DFT results

Crystal, Space group, Theory, Remark, Highest Γ-point phonon frequency [cm^-1]
Cl1 Gd1 O3 Se1, "Pnma, No. 62", DFT (r2SCAN), without LO-TO splitting, 867
Ba3InSe4Cl, I4/mcm, r2SCAN+rVV10, without LO-TO splitting, 243
Cl6 Pt1 Rb2, "Fm-3m, No. 225", r2SCAN+rVV10, without LO-TO splitting, 343
ordered Mg0.5Cd0.5S, "P3m1, No. 156", DFT (r2SCAN), without LO-TO splitting, 329
Li1 O8 W2 Y1, "P2/c, No. 13", DFT (r2SCAN), without LO-TO splitting, 920
LaScO3, R-3c, DFT (r2SCAN), has imaginary modes; without LO-TO splitting, 697
Be1 Li2 Si1 Te4, "I-4, No. 82", r2SCAN+rVV10, without LO-TO splitting, 444
L12 Zr3Al, -, DFT (r2SCAN), without LO-TO splitting, 244